| Crystal | System | Functional | Remark | Interfacial N–Al contact density (N in the film, Al in the electrode) [per nm²] | min. contact length (film N to electrode Al) [Å] | Mean contact distance d(N_film–Al_electrode) [Å] | Contact density N/A for Al(film)–Al(electrode) pairs [per nm²] | Shortest Al(film)–Al(electrode) distance [Å] | Average Al(film)–Al(electrode) contact distance [Å] |
|---|---|---|---|---|---|---|---|---|---|
| Al(111)/w-Al₀.₈₆Sc₀.₁₄N(0001)/Al(111) capacitor in short circuit | 8 cation monolayers, ordered supercell with zigzag chains of the less abundant cation, fcc Al strained to match the film in-plane, atomically abrupt single-domain model, interface at the tail of P | r2SCAN+rVV10 | not checked against measurements; an electrode reconstructed | 11.5 | 1.90 | 1.92 | 1.6 | 2.85 | 2.85 |